Within MS1, In3BN2As2 (Cm) (remark: doubtful: it includes the strain energy of another functional's geometry) is found to have an energy of formation of 0.11 eV/atom.
Sn2Cd2S3Se (P4/mmm, tetragonal) was studied in DFT (r2SCAN), where its energy of formation equals -0.51 eV/atom.
Within PET-OMAD-S+D3(BJ) (machine-learned potential), In4GaN5 (I-4m2, tetragonal) is found to have an energy of formation of -0.16 eV/atom.
SrMgGe4 (P6/mmm, hexagonal) was studied in DFT (PBEsol), where its energy of formation equals -0.25 eV/atom.
Within hybrid DFT (HSE06), strontium indate (Ama2, orthorhombic) is found to have an energy of formation of -1.87 eV/atom.
Within DFT (LDA), C4S6 (P21/c) (remark: doubtful: it includes the strain energy of another functional's geometry) is found to have an energy of formation of 0.28 eV/atom.
Ba4Mg3Cu (P4/mmm) was studied in rMS-RPBEl, where its energy of formation equals 0.02 eV/atom.
Within DFT (r2SCAN), niobium monotelluride (P6_3/mmc, hexagonal) (remark: doubtful: it includes the strain energy of another functional's geometry) is found to have an energy of formation of -0.16 eV/atom.